Computed values

1. amorphous SiO₂ film surface with an areal OH density of 4.1/nm², reaction OH* + ethanedithiol → C2H5S2* + H2O (ethanedithiol = 1,2-ethanedithiol), surface cell area 1.45 nm², p = 10 Pa: transition-state theory on HSE06-D3(BJ)//r2SCAN+rVV10 (remark: r2SCAN+rVV10 missed its lab check on sticking probabilities; one patch of a glass that a learned potential made; the slab has a lower form) log10 of the net turnover frequency in s⁻¹ at 150 °C, neglecting competing reactions -10.8, log10 of the net turnover frequency in s⁻¹ at 250 °C, neglecting competing reactions -9.1, log10 of the net turnover frequency in s⁻¹ at 350 °C, neglecting competing reactions -8.0, log10 of the net turnover frequency in s⁻¹ at 450 °C, neglecting competing reactions -7.1
2. amorphous Si₃N₄ surface with 4.3 NH₂ nm⁻² and 4.3 NH nm⁻², reaction N-H* + Ru(tmm)(CO)3 → N-Ru(CO)3(tmm·H)* (Ru(tmm)(CO)3 = tricarbonyl(trimethylenemethane)ruthenium) at a full inhibitor layer of 1,2,4-triazole (bound by triazole + NH2* → C2H2N3* + NH3; 3.4 per nm²), less one molecule per cell,, surface cell area 1.16 nm², p = 10 Pa: transition-state theory on rev-vdW-DF2//r2SCAN+rVV10 (remark: not checked against measurements; its edge-sharing tetrahedra may be unusually reactive; one patch of a glass that a learned potential made; the product can fall back, so it assumes a further step that takes 1 s; the slab has a lower form; with estimated vibrations) log10 of the net turnover frequency in s⁻¹ at 150 °C, neglecting competing reactions -19.2, log10 of the net turnover frequency in s⁻¹ at 250 °C, neglecting competing reactions -18.2, log10 of the net turnover frequency in s⁻¹ at 350 °C, neglecting competing reactions -17.4